Computed values

Q: What does r²SCAN give for Be₂SnP₂Se (I4̄m2)?
A: The compression modulus is 79 GPa.

Q: What does r²SCAN give for Cu₃As (tricopper arsenide) (P6₃cm)?
A: The compression modulus is 118 GPa.

Q: What does r²SCAN give for Sc2FeCu (Fm-3m)?
A: The compression modulus is 88 GPa.

Q: What does r²SCAN give for Na₃AgMgTeO₆ (C2)?
A: The compression modulus is 91 GPa.